* As1 Cu1 Si1 Zr1 (No. 129), (112) surface plane: r2SCAN meta-GGA surface energy 1.40 J/m2
* B3 In1 O6 (No. 5), (021) surface plane: r2SCAN meta-GGA surface energy 0.92 J/m2
* B1 C4 Cu1 N4 (No. 215), (111) surface plane: r2SCAN meta-GGA (remark: may be polar) surface energy 0.39 J/m2
* Ga2 Ge1 Mg1 O6 (No. 14), (110) surface plane: r2SCAN meta-GGA surface energy 0.92 J/m2